Computed values

vdW-DF2 gives CuVO3(010) surface in Cm, no. 8 (7.8 Å film) an ionisation energy of 5.38 eV. DFT-PBEsol predicts that Zr2RhAu6(001) surface in C2/m, no. 12 (18.7 Å film) has a vacuum work function of 4.68 eV. hybrid DFT (HSE06) gives RbY2TlS4(11-20) surface in P-6m2, no. 187 (4.0 Å film) a surface formation energy of 0.45 J m-2. DFT-PBEsol predicts that the Zr_La defect in LaYPt2 in Amm2, no. 38 (1 in 6) has a D(E) averaged from about 0.4 eV below to about 0.4 eV above EF of 0.666 states/eV per atom. DFT (r2SCAN) gives Ta5WRu4 in P4/mmm, no. 123 an average volume per atom of 15.9 Å³/atom. rVV10 predicts that a neutral O interstitial in TaPt2S3Se3 in P3m1 (36-atom cell) has a D(E) averaged from about 0.4 eV below to about 0.4 eV above EF of 0.210 states/eV per atom. DFT-PBEsol predicts that Hf3Zr2Mn(100) surface in Cmmm, no. 65 (7.3 Å film) has a surface formation energy of 1.83 J m-2. DFT-PBEsol predicts that NaAgGa2Te4 in I-4, no. 82 has a formation energy of -0.36 eV per atom. PET-OMAD-S (machine-learned potential) predicts that Pb2SeTe(11-20) surface in R3m, no. 160 (6.5 Å film) has a surface formation energy of 0.34 J m-2. DFT (r2SCAN) gives the neutral Vac_N defect (site 6 of 8) in Ti3Mo4RuN8 in Cm, no. 8 (32-atom cell) a D(E) averaged from about 0.4 eV below to about 0.4 eV above EF of 0.333 states/eV per atom. optB88-vdW predicts that the Hf_Ti defect in epsilon-Ti2N (25% Hf) has a D(E) averaged from about 0.4 eV below to about 0.4 eV above EF of 0.527 states/eV per atom. DFT-PBEsol gives BaS6 in C2/c a formation energy of -0.58 eV per atom. optB88-vdW gives the (100) surface of MgLaSn in P4/nmm (4.6 Å film) a vacuum work function of 2.78 eV. PBEsol+SOC predicts that PuOs2Si2 in I4/mmm has a magnetic moment per atom of 0.87 μB per atom. SCAN+rVV10 gives the Hg_Zn defect in PtAu2Zn in P4mm, no. 99 (1 in 8) a D(E) averaged from about 0.4 eV below to about 0.4 eV above EF of 0.305 states/eV per atom. r2SCAN+D3(BJ)+SOC gives the Sr_Ba defect in Ba2ZnAl7 in P-4m2, no. 115 (1 in 8) a D(E) averaged from about 0.4 eV below to about 0.4 eV above EF of 0.270 states/eV per atom.